Calculations on one niobium atom substituting for nickel in the uppermost plane of the nickel-terminated (100) face of delta-Ni2Si (cell edges b₀ < a₀ < c₀) with rev-vdW-DF2 yield a perpendicular height of niobium measured from the outermost atoms of the clean surface of 0.34 Å, a Nb off-centering distance of 0.34 Å, a Nb–Si nearest-neighbour distance of 2.52 Å, a Nb–Ni nearest-neighbour distance of 2.61 Å, a Bader charge of the niobium atom of 0.85 e and a maximum host-atom displacement of 0.22 Å.